DFT results

| Compound | Symmetry | System | Theory | Remark | Axial hyperfine parameter b of ⁹¹Zr (defined by A∥ = a + 2b) [MHz] |
|---|---|---|---|---|---|
| HfZrO4 | Pc | N on O's site next to W on Hf's site, polar orthorhombic phase, Hf and Zr in alternate (001) planes, charge -1, spin 1, on the O site with 2 Hf and 2 Zr at a mean 2.19 Å, about C1 symmetry, nucleus: Zr with 6 O at 2.07 to 2.27 Å and 1 N at 2.09 Å, 3.4 Å from the atom with the most spin | PBEsol on HSE06 geometries | hardly checked against measurements for such a metal; the isotropic part lacks core polarization | 0.53 |
| monoclinic ZrO2 | P21/c, monoclinic | Cl_O–O_i center, charge -2, spin 1/2, on the O site with 3 Zr at a mean 2.09 Å, about C1 symmetry, nucleus: Zr with 6 O at 2.11 to 2.28 Å and 1 Cl at 2.48 Å, with the most spin | hybrid DFT (HSE06) | hardly checked against measurements for such a metal; the orbital term is left out, and may be large; the isotropic part lacks core polarization | 11.4 |